As measured, AlSb (F-43m) has a thermal conductivity of 0.56 W/(cm K).
Task: estimate the DFT-HSE06 result for AlSb (F-43m) (temperature: 300).
Answer: lattice thermal conductivity along the c axis at 300 K (BTE, HSE06) 60.61 W m⁻¹ K⁻¹

Q: What does DFT-HSE06 give for chalcopyrite CuAlS2 (I-42d) (temperature: 300)?
A: The lattice thermal conductivity along the c axis at 300 K (BTE, HSE06) is 6.00 W m⁻¹ K⁻¹.